cubic (3C) BN layer with a thickness of 9 µm and a doping density of 2 × 10¹⁵ cm⁻³ by Band-to-band tunnelling model with HSE06 gap and PBE momentum matrix elements (remark: an upper limit) -> log10(J_tunnel) at VBR -20 A/cm²
CsCl-type LuRh, (110) face by r2SCAN+rVV10 -> vacuum work function 3.94 eV
orthorhombic Pd2Ga (space group Pnma) by DFT (r2SCAN) -> calculated density 10.70 g/cm³, signed distance to the hull of all other phases (positive above) -35 meV atom⁻¹, cohesive energy 4.32 eV atom⁻¹, D(EF) 0.40 per eV per atom
trigonal SrGaSiH (space group P3m1), face: (0 0 1) by a learned potential, on slabs that it relaxed and DFT didn't -> mean surface energy γ of the equilibrium morphology (slabs relaxed by ML force field, not by DFT) 0.98 J/m2, surface area share of the dominant form in the equilibrium morphology (slabs relaxed by ML potential, not DFT) 25 %, flatness of the Wulff construction from slabs optimized with a machine-learned interatomic potential and not with DFT 1.19, elongation of the equilibrium crystal shape from slabs relaxed with a machine-learned potential rather than DFT 1, Wulff particle sphericity Ψ (surface slabs relaxed by a machine-learning force field, not DFT) 0.94, area fraction of {001} facets in the Wulff shape (MLIP-relaxed slabs, no DFT relaxation) 25 %
tetragonal AuTh2N2 (space group I4/mmm) by DFT (r2SCAN) -> calculated density 10.97 g/cm³, cohesive energy 6.57 eV atom⁻¹, D(EF) 0.308 per eV per atom
tetragonal EuScBi (space group I4/mmm) by r2SCAN+rVV10 -> crystal elongation from the Wulff construction 1, degree of flatness of the equilibrium particle shape 1.27, ⟨γ⟩_Wulff 0.80 J/m2, formation energy of a 5 nm nanoparticle -0.665 eV atom⁻¹, A({001})/A_total from the Wulff construction 26 %
monoclinic Cs8Sb2O9 (space group C2/m) by DFT (r2SCAN) -> calculated energy gap 1.50 eV
orthorhombic YAlGe (space group Cmcm), (110) face by DFT (r2SCAN) -> γ_surf 1.21 J/m2